Calculations on HgGa2SeS3 [P1, #1] with DFT-r2SCAN yield a calculated minimum vertical gap between the valence and conduction bands of 1.83 eV and a calculated SOC-corrected band gap of 1.80 eV.

With DFT-r2SCAN, we obtain for Sc4NSe2S [P2/m, #10] a DOS(E_F) of 0.39 per eV per atom.

With r²SCAN + spin-orbit coupling, we obtain for calcium mercury uranium sulfide (Ca2HgUS6) [R3, #146] an energy separation of the spin-split valence bands of 4 meV and a conduction-band spin splitting Δ_c of 66 meV.

With DFT-r2SCAN, we obtain for lanthanum molybdenum nitride (LaMoN3) [C2/c, #15] an elastic constant C11 of 121 GPa, an elastic constant C12 of 76.3 GPa, an elastic constant C13 of 66.3 GPa, an elastic constant C22 of 126 GPa, an elastic constant C23 of 50.3 GPa and an elastic constant C33 of 250 GPa.

With r²SCAN+rVV10 shifted to the HSE06 gap, we obtain for C26H32N6NiO8 [P-1, #2] a photon energy at which the direct absorption coefficient reaches 1 μm⁻¹ of 3.69 eV, a calculated offset of the absorption onset above the band gap of 0.19 eV, a photon energy at which the direct absorption coefficient reaches 10 μm⁻¹ of 4.83 eV, a direct-transition absorption coefficient α(589 nm) of 0.00 per μm and an ideal solar cell efficiency η (thickness L = 0.5 μm, direct absorption) of 0.5 %.

With DFT-r2SCAN, we obtain for magnesium hafnium niobium nitride (Mg3Hf2NbN6) [C2/m, #12] a R at λ = 450 nm of 30 %, a R at λ = 550 nm of 21 %, a R at λ = 633 nm of 17 % and a R at λ = 650 nm of 16 %.

With r²SCAN+rVV10, we obtain for Zn2GaTe4 [I-42m] an abs(C_Q) for Ga of 2.05 MHz, a position of the highest-frequency peak in the gallium NQR spectrum of 1.02 MHz, a V_zz(Te) of 18.7 ×10²¹ V/m² and a η of the EFG at Te of 0.69.

With r²SCAN+rVV10, we obtain for manganese chromium telluride (Mn3Cr2Te8) [P-3m1, #164] a spontaneous magnetization of 0.59 T and a spin polarization at the Fermi level of 87 %.